First-principles data

Y2CuSe in R-3m, neutral Cu-on-Y antisite, 28-atom cell, from the pure elements by r²SCAN+SOC => formation energy E<sub>f</sub> 2.3 eV
lanthanum vanadite in R-3c, No. 167, neutral vanadium-on-La antisite defect, 30-atom supercell by DFT-r2SCAN (remark: not the ground state) => average outward breathing displacement of the defect's nearest neighbours -0.314 Å, largest displacement magnitude among host-lattice atoms 0.320 Å
Ga<sub>2</sub>AuBa, (001) film, slab thickness of about 14 Å, indexed in the ordered cell, Ga atoms nearest the surface replaced with In by DFT-PBEsol => electronic DOS in a window of about ±0.2 eV centered on the Fermi energy 0.648 states/eV per atom
BiGaSr<sub>4</sub> in C2/c, No. 15, Ge<sub>Bi</sub>, on 1 of 4 sublattice sites by MGGAC => electronic DOS in a window of about ±0.4 eV centered on the Fermi energy 0.562 states/eV per atom
HfY<sub>4</sub>N<sub>5</sub> in I4/m, No. 87, (110) surface plane, 21.3 Å thick layer by r²SCAN+SOC => workfunction 1.8 eV
IrRh2In3 in Cmmm by DFT-PBEsol => heat of formation -0.3 eV per atom
CaMg2CdTe3Se in Immm by rMS-RPBEl (remark: doubtful) => hole effective mass m<sub>h</sub>* harmonically averaged over directions 0.961 mₑ
GaIn<sub>4</sub>As<sub>2</sub>Sb<sub>3</sub> in Imm2, No. 44, (100) surface plane, 8.9 Å thick layer by rVV10 => calculated bandgap energy 0.5 eV
AlGaMgO<sub>4</sub> in C2/m, No. 12, V<sub>Al</sub><sup>0</sup>, 42-atom supercell by PBEsol+SOC => total spin magnetic moment of the cell 2.998 μB, largest on-site spin moment 0.513 μB, largest orbital moment magnitude on any atom 0.004 μB
GaIn<sub>2</sub>Sc<sub>2</sub>N<sub>5</sub> in C2/m, No. 12, (100) surface plane, 9.2 Å thick layer by DFT-r2SCAN => specific surface energy 2.7 J m-2
Zn<sub>3</sub>Zr<sub>2</sub> in P4/mbm, No. 127, (100) surface plane, 6.5 Å thick layer by DFT-r2SCAN => mean nearest-neighbour (NN) spacing 2.603 Å, slab thickness between the outermost nuclei 5.197 Å, shortest interatomic contact 2.487 Å
Ge<sub>7</sub>Si<sub>6</sub>C<sub>3</sub> in R3m, No. 160, As<sub>Ge</sub> (site 1 of 7), with 4.76% arsenic by DFT-r2SCAN => electronic DOS in a window of about ±0.4 eV centered on the Fermi energy 0.160 states/eV per atom